bixbyite In2O3 (Ia-3), Se-on-O substitution, charge +1, spin 1/2, about C1 symmetry, nucleus: In with 6 O at 2.16 to 2.22 Å, 3.44 Å from the atom with the most spin by HSE06 hybrid DFT (remark: this charge is never the stable one) => quadrupole coupling eQVzz/h of ¹¹⁵In 171 MHz, field-gradient asymmetry η 0.19, net spin on the atom (in its Voronoi cell) -0.004 electrons, net s spin on the atom (in its PAW sphere) -0.002 electrons, net p spin on the atom (in its PAW sphere) -0.002 electrons, net d spin on the atom (in its PAW sphere) -0.001 electrons